Calculated properties

Formula & Space group & System & Functional & Computed smallest direct gap [eV] \\
\hline
Bi$_{2}$TeO$_{6}$ & Aea2, orthorhombic & (001) plane strained biaxially by -0.75% & r2SCAN meta-GGA & 2.026 \\